Simulation summary

Compound & Space group & Case & Theory & Remark & Result \\
\hline
TiNH & P4/nmm & - & LAK & - & electronic density of states near the Fermi level (within about 0.4 eV) 0.187 states/eV per atom \\
zirconium tantalum silicide ZrTaSi & I4/mmm & (0 0 1) slab, 21.9 Å thick & HSE03 & doubtful: it includes the strain energy of another functional's geometry & specific surface energy 1.92 J m⁻² \\